amorphous InGaZnO4 with 6.9 OH per nm², band of the rock of CH3 bonded to C (mixed with the twist of CH2 bonded to C and Zn; the lower in wavenumber of 2 such; 2 modes per cell) at the reacting site after the step O-H* + ZnEt2 → O-ZnEt* + C2H6, 1.2 nm² cell by rev-vdW-DF2 (remark: not checked against measurements; one small patch, and a learned potential made the glass; the product may have lower forms) => infrared band strength per cell for out-of-plane polarisation 0.9 km/mol